{"formula": "hexagonal GaN", "case": "Cr-on-Ga substitution, charge +1, spin 1, about C3v symmetry, nucleus: Ga with 4 N at 1.93 to 2.00 Å, 3.18 Å from the atom with the most spin, mean of 3 alike", "xc": "HSE06", "⁶⁹Ga quadrupole coupling constant [MHz]": 17.8, "η": 0.06, "atomic spin population (Voronoi partitioning) [electrons]": 0.006, "site-projected net spin of s character (PAW sphere) [electrons]": 0.003, "local p-channel spin population (PAW-sphere projection) [electrons]": 0.005}
{"formula": "freestanding (101)-oriented tetragonal Hf₀.₅Zr₀.₅O₂ (P42/nmc) thin film with a thickness of 2 cation layers", "case": "indices in the a, b, c = 3.6, 3.6, 5.2 Å setting, Hf/Zr alternating plane by plane, after adsorption of 4 H₂O per side per 45 Å² cell", "xc": "one-shot HSE06 on r²SCAN+rVV10 orbitals and geometries", "remark": "this method missed its lab check; sensitive to the arrangement of H; the k-mesh can miss a band edge", "IP (bulk VBM, average of both sides) [eV]": 6.67}
{"formula": "3C-CSi", "sg": "F4̄3m, #216", "case": "Zn-on-Si substitution", "xc": "DD-RSH-CAM", "nearest-neighbor Zn-C distance (charge state -2) [Å]": 2.05, "Zn off-site displacement, q = -2 [Å]": 0.00}
{"formula": "Cl on O's site in amorphous InGaZnO4 (cooled at 3 K/ps)", "case": "at an O site originally bonded to Ga at 1.85 Å, Zn at 1.96 Å, In at 2.16 Å, In at 2.38 Å", "xc": "DD-PBE0", "remark": "a learned potential made the glass; not checked against measurements; one site in one model", "reaction energy for filling the oxygen vacancy with ½Cl₂ (charge state 0 → +1, Fermi level at the CBM, negative if favorable) [eV]": -0.27, "reaction energy for filling the oxygen vacancy with ½Cl₂ (charge state +2 → +1, Fermi level at the CBM, negative if favorable) [eV]": -2.68}